Simulation summary

[AM05] GaHfMgZn (Pmmm), +2.25% biaxial strain in the (010) plane: DOS near E_F (about ±0.2 eV) = 0.341 states/eV per atom, average Fermi velocity = 6.160 10⁵ m/s, strain energy = 9.152 meV/atom, ⟨σ_∥⟩ (tension positive) = 3.716 GPa
[LDA] ordered Ca2Pd2Zn0.5Hg0.5 (C2/m): DOS near E_F (about ±0.2 eV) = 0.420 states/eV per atom
[GAM] CNZr2 (Pnnm): DOS near E_F (about ±0.2 eV) = 0.422 states/eV per atom
[PBEsol] LaY4 (I4/m): DOS near E_F (about ±0.2 eV) = 1.579 states/eV per atom, G_VRH = 22.30 GPa, polycrystalline Young's modulus (Hill) = 56.21 GPa, C11 = 62.30 GPa, C12 = 24.22 GPa, C13 = 30.37 GPa
[MS0] GeMg2Sc (P4/mmm): DOS near E_F (about ±0.2 eV) = 0.344 states/eV per atom, average Fermi velocity = 6.909 10⁵ m/s
[LDA] zirconium disilicide (Cmcm), +3% uniaxial strain along [100], other dimensions held: DOS near E_F (about ±0.2 eV) = 0.287 states/eV per atom
[optB88-vdW] AgLa2PtZn4 (Amm2): DOS near E_F (about ±0.2 eV) = 0.629 states/eV per atom
[WC] S2SeZn3 (Immm): DOS near E_F (about ±0.2 eV) = 0.209 states/eV per atom